Computed values

crystal; symmetry; theory; remark; lowest optical phonon at the zone centre (negative if imaginary) [cm⁻¹]
Sn₆Re₆Sc; #191; SevenNet-0 (machine-learned potential); -; -77.73
Mn₃RuTe₈; #148; PET-OMat-S (machine-learned potential); -; 73.14
ReWO₆; #123; PET-OMAD-S (machine-learned potential); -; 54.24
TiSiO₄; #113; GGA-PBE; doubtful; -72.68